- Ta5W4Ru (P4/mmm), (110) surface, 9.0 Å film: r²SCAN electronic density of states near the Fermi level (within about 0.2 eV) 0.766 states/eV per atom
- Hf₂MnRh (Fm-3m): EV93 electronic density of states near the Fermi level (within about 0.2 eV) 0.394 states/eV per atom, mean Fermi speed 3.327 10⁵ m/s
- Hf₄ZrC₂N₃ (I4mm), (110)-oriented surface, 6.8 Å film: HISS electronic density of states near the Fermi level (within about 0.2 eV) 0.175 states/eV per atom
- LaCu₂GaSn (P4/nmm), (100)-oriented surface, 8.7 Å film: HSE06 electronic density of states near the Fermi level (within about 0.2 eV) 0.528 states/eV per atom
- SrIrCuZn (R3m), (11-20) surface, 10.7 Å film: mBEEF electronic density of states near the Fermi level (within about 0.2 eV) 0.419 states/eV per atom
- FeAl (Imma), (001) surface, 12.2 Å film: PBEsol electronic density of states near the Fermi level (within about 0.2 eV) 0.899 states/eV per atom, spin polarization around the Fermi energy -40.41 %, largest atomic spin magnetic moment 2.127 Bohr magnetons
- RuRh3 (P63/mmc), (10-10) surface, 9.3 Å film: LDA (remark: doubtful) electronic density of states near the Fermi level (within about 0.2 eV) 1.740 states/eV per atom
- VCr₂Pt₈ (Immm), (001)-oriented surface, 5.8 Å film: vdW-DF2 electronic density of states near the Fermi level (within about 0.2 eV) 0.904 states/eV per atom, spin polarization around the Fermi energy 35.56 %, largest atomic spin magnetic moment 2.997 Bohr magnetons
- Mo₃Co₃Al₂ (R32), (10-10)-oriented surface, 10.0 Å film: r²SCAN+rVV10 electronic density of states near the Fermi level (within about 0.2 eV) 0.920 states/eV per atom
- Ba₂Ir₂BGe₂ (C2/m): HSE12s electronic density of states near the Fermi level (within about 0.2 eV) 0.288 states/eV per atom
- MnHfSb2 (P-3m1), (10-10) surface, 10.3 Å film: r²SCAN electronic density of states near the Fermi level (within about 0.2 eV) 0.461 states/eV per atom, spin polarization around the Fermi energy 9.85 %, largest atomic spin magnetic moment 3.871 Bohr magnetons
- SrCo₂Ga₂ (I4/mmm), (100)-oriented surface, 6.2 Å film: r²SCAN electronic density of states near the Fermi level (within about 0.2 eV) 0.440 states/eV per atom, largest atomic spin magnetic moment 1.670 Bohr magnetons
- Zr₄NbPd₃ (P4/mmm), (110)-oriented surface, 7.2 Å film: HSE06 electronic density of states near the Fermi level (within about 0.2 eV) 0.981 states/eV per atom
- Ti₂Ni, (101) slab, about 14 Å thick ({310} on the underlying cubic axes), with Sc for the outermost Ti: HSE06 electronic density of states near the Fermi level (within about 0.2 eV) 0.570 states/eV per atom
- ordered Hf₀.₂Zr₀.₈Zn (P4/mmm), (110)-oriented surface, 7.0 Å film: PBEsol electronic density of states near the Fermi level (within about 0.2 eV) 1.053 states/eV per atom
- V₂CAs₂ (R-3m), two-dimensional (2D) nanosheet, 2 layers: LDA electronic density of states near the Fermi level (within about 0.2 eV) 0.699 states/eV per atom
- Sc₂SiS, (11-20) slab, about 7 Å thick ({110} on the underlying cubic axes): PBEsol electronic density of states near the Fermi level (within about 0.2 eV) 0.543 states/eV per atom
- U₂W (I4/mmm): OFR2 electronic density of states near the Fermi level (within about 0.2 eV) 2.222 states/eV per atom, mean Fermi speed 2.229 10⁵ m/s
- TiHfTaSe₆ (Cm): r²SCAN+D3(BJ) electronic density of states near the Fermi level (within about 0.2 eV) 0.386 states/eV per atom
- LaPtAuAl₂ (P4/nmm), (100)-oriented surface, 8.7 Å film: r²SCAN+SOC electronic density of states near the Fermi level (within about 0.2 eV) 0.607 states/eV per atom
- Fe₃Co₂ (I4/mmm), (001)-oriented surface, 14.1 Å film: PBEsol electronic density of states near the Fermi level (within about 0.2 eV) 0.908 states/eV per atom, spin polarization around the Fermi energy -63.82 %, largest atomic spin magnetic moment 2.878 Bohr magnetons
- U₂RuC₂ (I4/mmm): LDA electronic density of states near the Fermi level (within about 0.2 eV) 1.570 states/eV per atom, largest atomic spin magnetic moment 0.000 Bohr magnetons
- PdNi4, (110) film, about 9 Å thick ({100} on the underlying cubic axes), with Pt for the outermost Pd: r²SCAN electronic density of states near the Fermi level (within about 0.2 eV) 1.230 states/eV per atom, spin polarization around the Fermi energy -73.65 %, largest atomic spin magnetic moment 0.869 Bohr magnetons
- CuNi₃Sn₂Sb (Cm), (010)-oriented surface, 4.0 Å film: HSE06 electronic density of states near the Fermi level (within about 0.2 eV) 0.539 states/eV per atom